First-principles data

According to Boltzmann equation in PET-MAD, on a structure that the potential relaxed and DFT didn't, with Ti's mass set to 195, Pt₃TiO₈ in Pmc2₁ (temperature: 300, grain: 50, mass of: Ti, mass: 195.0) has a relative coherence contribution to the lattice thermal conductivity at 300 K (BTE, machine-learned potential, mass of one element modified) of 0.66 %, a MLP-BTE ratio of four-phonon to total scattering for heat-conducting modes at T = 300 K, with the mass of one atomic species altered of 3.9 %, a phonon mean free path at 50% cumulative lattice thermal conductivity at 300 K (BTE, machine-learning potential, one element's mass changed) of 145.7 nm, an a-axis lattice thermal conductivity at 300 K (BTE, machine-learned potential, atomic mass of one element modified) of 34.85 W m-1 K-1, a lattice thermal conductivity along the b axis at 300 K from the Boltzmann transport equation using a machine-learning potential with the atomic mass of one element changed of 13.38 W m-1 K-1 and a phonon thermal conductivity in the c direction at 300 K from the Boltzmann transport equation using a machine-learned interatomic potential, with one element's mass altered of 23.33 W m-1 K-1.
At the DFT-r2SCAN level, Sr₂LaGeN(001) surface in Pnma shows a surface energy γ of 0.72 J/m².
At the DFT-PBEsol level, Hf₅Si₃B(112̄2) surface in P6₃/mcm shows a surface energy γ of 2.28 J/m².
At the r2SCAN+rVV10 level, ScZr2N3 in P63/mmc shows a formation energy from the elements of -2.01 eV/atom.
According to r2SCAN+rVV10, BaCa₂P₂ in P3̄m1 has a formation energy from the elements of -1.36 eV/atom.
At the r2SCAN+U level, scheelite-type lead(II) molybdate shows a calculated smallest valence-to-conduction band separation at the same k-point of 3.16 eV.
At the DFT-r2SCAN level, Mg4RhPd6As6 in Im-3m (spin-orbit: if heavy) shows a r2SCAN logarithmically averaged phonon energy ħω_log, with the spin-orbit coupling correction if any of 12.5 meV, an intrinsic London penetration depth from r²SCAN, with any correction for spin-orbit coupling of 75 nm, an intrinsic coherence length ξ0 (r²SCAN, SOC-corrected where applicable) of 459 nm, a relative width of the superconducting gap distribution on the Fermi surface in r2SCAN, with any spin-orbit coupling correction of 35 % and a λep⟨(ħω)²⟩ in r²SCAN, including any correction for spin–orbit coupling of 107 meV².
According to DFT-HSE06, LiAlSi₂P₄ in I4̄ has a V/N of 19.1 Å3/atom.
At the DFT-HSE06 level, CdZnGe2O6 in R3 shows a V/N of 9.9 Å3/atom.
At the r2SCAN, for the best-conducting or the mean polarisation level, SrCuO₃ in Pm3̄m shows a lowest plasmon energy for the most conductive or the average polarisation of 4.62 eV.
At the DFT-r2SCAN level, Nb₃W(010) surface in Cmme shows a surface energy γ of 2.56 J/m².
At the DFT-r2SCAN level, Sr₈Zr₂Ta₁₉Fe₁₉Co₂Sb₂₁S₈ in P3m1 shows a decomposition energy (negative if stable) of 23 meV/atom and a cohesive energy of 5.13 eV/atom.
According to DFT-r2SCAN, K₂SrBeI₄Br₂ in C2/c has a net magnetization of 0.00 Bohr magnetons per atom.
At the DFT-PBEsol level, MgPdAs in F-43m shows a calculated Eg of 0.00 eV.
At the r2SCAN+U level, LiMnCrO4 in P4122 shows a formation energy from the elements of -2.24 eV/atom.
According to DFT-HSE06, gallium(II) selenide in Pnnm has a calculated Eg of 2.30 eV. In the lab, GaSe (phase not stated) shows a band gap of 2.01 eV.
At the DFT-HSE06 level, gallium orthoarsenate in I4₁md (temperature: 300) shows a lattice thermal conductivity along the most conductive direction at 300 K from the Boltzmann transport equation with HSE06 of 19.03 W m-1 K-1, an average isotopically pure lattice thermal conductivity at 300 K (BTE, HSE06) of 13.70 W m-1 K-1, a fractional four-phonon scattering rate Γ4/Γ_tot of heat-carrying phonons at 300 K from the HSE06 Boltzmann transport equation (BTE) of 6.7 %, a Λ at κ_cum/κL = 0.5 (HSE06 phonon BTE, 300 K) of 28.6 nm, a BTE-calculated a-axis lattice thermal conductivity κL at T = 300 K at the HSE06 level of 10.93 W m-1 K-1 and a lattice thermal conductivity along the b axis at 300 K from the Boltzmann transport equation with HSE06 of 10.93 W m-1 K-1.
At the DFT-r2SCAN level, Hf3ZrO8 in P-42m shows a formation energy from the elements of -3.74 eV/atom.
According to r2SCANh, Li5Sc4NbRh4CdSn5 in I-4 has a calculated SOC-corrected band gap of 1.32 eV, a density of 7.02 g/cc and a decomposition energy (negative if stable) of -15 meV/atom.
According to r2SCAN+U, ZrV₃O₈ in Pc has a density of 5.06 g/cc and a decomposition energy (negative if stable) of 10 meV/atom.
According to the Bethe-Salpeter equation for an X-ray absorption spectrum (on r2SCAN's bands), (OF₂)(PF₅) in P2₁ has a σ_abs at the first O K-edge XAS peak (BSE) of 10.18 Mb.
At the isotropic Eliashberg theory in r2SCAN level, CaZn₁₀In in I4₁/amd shows an isotropic Eliashberg Tc of 0.0 K.
According to DFT-r2SCAN, In₂SeS in Cc has a r2SCAN high-frequency relative permittivity of 9.17.
According to Boltzmann equation in r2SCAN+U, CuCo₂AuO₄ in P6̄m2 (temperature: 300) has a κl,avg at T = 300 K from r²SCAN+U of 65.4 W m-1 K-1, a smallest principal value of the lattice thermal conductivity tensor at 300 K from the Boltzmann transport equation with r²SCAN+U of 35.38 W m-1 K-1, a ratio of κph along the most conductive direction to that along the least conductive (300 K, Boltzmann equation, r²SCAN+U) of 2.27, a mean relative phonon linewidth at 300 K (BTE, r2SCAN+U) of 0.72 % and a coherence fraction κC/κL at 300 K (r2SCAN+U, BTE) of 0.13 %.
According to G0W0 with the Bethe-Salpeter equation (from r2SCAN), NaAsP2S6 in P1 has a lowest zero-momentum exciton energy EX (G0W0/BSE) of 2.87 eV and a calculated exciton binding energy Eb accounted for in the optical band gap of 0.56 eV.
At the r2SCAN+rVV10 level, BaZn₂Sb₂(101) surface in Pnma shows an IP of 3.42 eV.
According to Boltzmann equation in r2SCAN, BiMgO₃ in R3 has an off-diagonal share of the lattice thermal conductivity at 300 K from r2SCAN Boltzmann transport of 11.81 %, a ratio of maximum to minimum directional lattice thermal conductivity at 300 K from the Boltzmann transport equation with the r2SCAN functional of 1.03, a smallest eigenvalue of the κL tensor at 300 K (r2SCAN-BTE) of 3.50 W m-1 K-1, a mean phonon Γ/ω at 300 K (r2SCAN BTE) of 3.07 % and a Tr(κL)/3 (r2SCAN, T = 300 K) of 3.54 W m-1 K-1.
According to r2SCAN+D4, Sb₄As₂Te₃ in P3̄m1 has a V/N of 29.0 Å3/atom.
According to r2SCAN+rVV10 with independent particles and HSE06's gap, at long wavelengths, Rb3KTe4 in Pbam has an independent-particle birefringence Δn in the long-wavelength limit of 0.592 and a zero-frequency IPA refractive index n(0) of 2.34.
According to Boltzmann equation in r2SCAN+rVV10, wurtzite aluminum antimonide (temperature: 300) has an average κL at 300 K (BTE, r2SCAN) of 45.65 W m-1 K-1, a smallest eigenvalue of the κL tensor at 300 K (r2SCAN-BTE) of 44.30 W m-1 K-1, a ratio of maximum to minimum directional lattice thermal conductivity at 300 K from the Boltzmann transport equation with the r2SCAN functional of 1.05, a mean relative phonon linewidth at 300 K (dispersion-corrected r2SCAN) of 0.2 % and an off-diagonal share of the lattice thermal conductivity at 300 K from r2SCAN Boltzmann transport of 0.04 %. In the lab, AlSb (F-43m) shows a thermal conductivity of 0.56 W/(cm K).
At the r2SCAN+rVV10 level, cubic cuprous telluride shows a formation energy from the elements of 0.11 eV/atom. When Cu2Te (phase not stated) is measured, the formation enthalpy is -41.8 kJ/mol (298.15 K).
At the DFT-r2SCAN level, Cs₂Cd₃Te₄ in Ibam shows a modulus of rigidity of 9 GPa and an elastic modulus of 23 GPa.